1. Na2LiGaAs2 in Cmce, (110) surface, 13.9 Å film: PBE+D3 conduction band minimum below the vacuum level 3.17 eV